Simulation summary

crystal  case  theory  remark  net spin on all the Hf atoms [electrons]  net spin on all the O atoms [electrons]  net spin on all the S atoms [electrons]
baddeleyite-type HfO2  O-site S (S_O), q = +1, S = 1/2, 3-fold coordinated O site with a mean Hf–O distance of 2.08 Å, approximate C1 symmetry  HSE06  this charge is never the stable one  0.02  0.43  0.55